Simulation summary

- added Cu atom in a-Sc2O3, q = 0, ensemble mean over amorphous models, lowest-energy site in each: r2SCAN (remark: this method missed its lab check; a learned potential made the glass; charge or spin leaves the guest in some cells) nearest-neighbour distance from Cu 1.96 Å
- added Cu atom in a-MgAl2O4, q = +1, ensemble mean over amorphous models, lowest-energy site in each: r2SCAN (remark: this method missed its lab check; a learned potential made the glass) nearest-neighbour distance from Cu 1.90 Å
- cubic Ge (Fd-3m, No. 227), Cu interstitial at the Lomer dislocation, Burgers vector 1/2⟨110⟩, line along ⟨110⟩, glide plane (001), core structure: 5/7 ring, one defect per 16.1 Å of line: r2SCAN (remark: the crystal between the cell's cores is strongly sheared) distance between copper and its closest atom in the bulk, charge +1 2.45 Å, q_Löwdin(Cu), bulk, defect charge +1 0.83 e
- single Cu impurity in phosphosilicate glass at 1 P : 8 Si, q = +2, ensemble mean over amorphous models, lowest-energy site in each: r2SCAN (remark: this method missed its lab check; the glass is a bond-switching model) nearest-neighbour distance from Cu 1.85 Å
- added Cu atom in a-GeO2, q = +2, ensemble mean over amorphous models, lowest-energy site in each: r2SCAN (remark: this method missed its lab check; a learned potential made the glass) nearest-neighbour distance from Cu 1.92 Å
- Si (Fd-3m), interstitial Cu at the 90° Shockley partial, Burgers vector 1/6⟨112⟩, line along ⟨110⟩, glide plane (111), core structure: glide set, with the double-period reconstruction, one defect per 15.4 Å of line: r2SCAN distance between copper and its closest atom in the bulk, charge +1 2.42 Å, q_Löwdin(Cu), bulk, defect charge +1 0.88 e
- interstitially incorporated Cu in H-containing amorphous SiOCN (11% H), q = 0, ensemble mean over amorphous models, lowest-energy site in each: r2SCAN (remark: this method missed its lab check; the glass is a bond-switching model) nearest-neighbour distance from Cu 1.96 Å
- added Cu atom in a-HfO2, q = 0, ensemble mean over amorphous models, lowest-energy site in each: r2SCAN (remark: this method missed its lab check; a learned potential made the glass; charge or spin leaves the guest in some cells) nearest-neighbour distance from Cu 1.96 Å
- an extra Cu atom in amorphous TeO2, charge 0, mean over cells' lowest sites: r2SCAN (remark: this method missed its lab check; a learned potential made the glass) nearest-neighbour distance from Cu 1.92 Å
- an extra Cu atom in amorphous SiO2 of low density, charge +1, mean over cells' lowest sites: r2SCAN (remark: this method missed its lab check; the glass is a bond-switching model) nearest-neighbour distance from Cu 1.93 Å
- one additional Cu atom in an amorphous SiOₓ network with x = 1.5, q = -1, ensemble mean over amorphous models, lowest-energy site in each: r2SCAN (remark: this method missed its lab check; the glass is a bond-switching model) nearest-neighbour distance from Cu 2.21 Å
- added Cu atom in a-Hf2Si2O5N2, q = +2, ensemble mean over amorphous models, lowest-energy site in each: r2SCAN (remark: this method missed its lab check; a learned potential made the glass) nearest-neighbour distance from Cu 1.92 Å
- Ti (P63/mmc), Cu on Ti's site at the prismatic ⟨a⟩ edge dislocation, Burgers vector 1/3⟨11-20⟩, line along [0001], glide plane (1-100), one defect per 9.2 Å of line: PBEsol shortest bond length of Cu at the dislocation core 2.51 Å, Löwdin charge on Cu at the dislocation core 0.50 e, core-centre distance of the minimum-energy site 1.3 Å, excess Voronoi volume of its most stable site in the clean dislocation core -4.4 %
- interstitial Cu atom in fluorinated silicate glass (SiOF) containing 7% F, q = +2, ensemble mean over amorphous models, lowest-energy site in each: r2SCAN (remark: this method missed its lab check; the glass is a bond-switching model) nearest-neighbour distance from Cu 1.97 Å
- added Cu atom in a-TiO2, q = +1, ensemble mean over amorphous models, lowest-energy site in each: r2SCAN (remark: this method missed its lab check; a learned potential made the glass) nearest-neighbour distance from Cu 1.90 Å
- hexagonal GaN (P63mc, No. 186), interstitial copper at an a-type threading edge dislocation (TED), Burgers vector 1/3⟨11-20⟩, line along [0001], glide plane (1-100), core structure: 5/7 ring, one defect per 10.4 Å of line: r2SCAN nearest-neighbor distance of Cu at the dislocation core, charge state +1 1.94 Å, Löwdin charge on Cu at the dislocation core in charge state +1 0.93 e, core-centre distance of the minimum-energy site, charge +1 0.5 Å, excess Voronoi volume of its most stable site in the clean dislocation core, for charge state +1 4.8 %